First-principles data

| Compound | Symmetry | System | Functional | Remark | Result |
|---|---|---|---|---|---|
| epsilon-CoSi | - | Fe on the Co site, 6.25% Fe | DFT-PBE | - | calculated energy of the lowest unoccupied state relative to the highest occupied state 0.000 eV |
| In6PAs5 | Cm | neutral In vacancy (site 5 of 6), 36-atom cell | DFT-PBEsol | - | calculated energy of the lowest unoccupied state relative to the highest occupied state 0.000 eV |
| Ga2Al2GeO8 | C2/m | N on the O site (next to 1 Ga and 2 Ge), 1 in 16 | DFT-PBEsol | - | calculated energy of the lowest unoccupied state relative to the highest occupied state 1.022 eV |
| PbSn2SSe2 | P-3m1 | - | RPBE | - | calculated energy of the lowest unoccupied state relative to the highest occupied state 0.026 eV |
| SiGe | P3m1 | neutral Si monovacancy (site 2 of 6), 48-atom cell | DFT (LDA) | doubtful: the moment doesn't fit the electron count, so bands are partly filled on this k-mesh | calculated energy of the lowest unoccupied state relative to the highest occupied state 0.000 eV |
| Sn6GeSi5 | P1 | - | revTPSS | - | calculated energy of the lowest unoccupied state relative to the highest occupied state 0.000 eV |
| In2GaN3 | P3m1 | - | DFT-PBEsol | - | calculated energy of the lowest unoccupied state relative to the highest occupied state 0.032 eV |
| HfGe2N4 | R3m | neutral Hf monovacancy (4-fold site), 28-atom cell | DFT-PBE | doubtful: the moment doesn't fit the electron count, so bands are partly filled on this k-mesh | calculated energy of the lowest unoccupied state relative to the highest occupied state 0.000 eV |
| ZrGeO4 | I4_1/a | neutral Ge monovacancy, 24-atom cell | HSE06@PBE | - | calculated energy of the lowest unoccupied state relative to the highest occupied state 2.008 eV |
| WMoO4 | P-6m2 | neutral Mo monovacancy, 24-atom cell | PBE+D3(BJ) | - | calculated energy of the lowest unoccupied state relative to the highest occupied state 0.000 eV; calculated largest gap near EF 0.391 eV |
| Cd2AsCl | P3m1 | Cu on the Cd site (3-fold site), under -1.2% of biaxial strain in the (0001) plane (on the ordered crystal's own axes), 25% Cu | revPBE | - | calculated energy of the lowest unoccupied state relative to the highest occupied state 0.000 eV |
| Ga3AlP2Sb2 | Cm | - | DFT-PBE | - | calculated energy of the lowest unoccupied state relative to the highest occupied state 0.000 eV |
| SiSn | R-3m | neutral Sn monovacancy (next to 3 Si and 1 Sn), 32-atom cell | AM05 | - | calculated energy of the lowest unoccupied state relative to the highest occupied state 0.000 eV |
| B3PN2 | Cmc2_1 | Si on the B site (4-fold site), 16.7% Si | DFT-PBEsol | - | calculated energy of the lowest unoccupied state relative to the highest occupied state 0.000 eV |
| CdHg2SeTe2 | P3m1 | neutral antisite Se on the Te sublattice (next to 1 Cd and 3 Hg), 24-atom cell | DFT (r2SCAN) | - | calculated energy of the lowest unoccupied state relative to the highest occupied state 0.000 eV |
| CdO | Fm-3m | neutral interstitial Cd, 32-atom cell | optB88-vdW | - | calculated energy of the lowest unoccupied state relative to the highest occupied state 0.000 eV |
| SnSi11 | R3 | neutral H interstitial, 24-atom cell | DFT-PBEsol | - | calculated energy of the lowest unoccupied state relative to the highest occupied state 0.000 eV |
| Sn5S7Se3 | P3m1 | As on the S site (site 6 of 7), 14.3% As | DFT (r2SCAN) | - | calculated energy of the lowest unoccupied state relative to the highest occupied state 0.000 eV |
| Mo4S2SeTe5 | Pm | neutral Te monovacancy (site 4 of 5), 24-atom cell | rev-vdW-DF2 | - | calculated energy of the lowest unoccupied state relative to the highest occupied state 0.000 eV |
| Sc2AlGaN4 | P4/mmm | - | DFT-PBE | - | calculated energy of the lowest unoccupied state relative to the highest occupied state 0.173 eV |
| Zn2GeSiN4 | Pc | neutral interstitial Si, 32-atom cell | HSE06@PBE | - | calculated energy of the lowest unoccupied state relative to the highest occupied state 1.623 eV |
| HfTiS4 | P-3m1 | - | vdW-DF2 | - | calculated energy of the lowest unoccupied state relative to the highest occupied state 0.159 eV |
| KAg3Se2 | C2/m | neutral Ag vacancy (next to 7 Ag and 3 Se), 36-atom cell | vdW-DF-C09 | - | calculated energy of the lowest unoccupied state relative to the highest occupied state 0.000 eV |
| HfTiO4 | Pmc2_1 | neutral Ti monovacancy, 24-atom cell | PBE0 | - | calculated energy of the lowest unoccupied state relative to the highest occupied state 2.701 eV; net magnetic moment of the simulation cell (spin only) 4 Bohr magnetons; largest on-site spin moment 0.753 Bohr magnetons |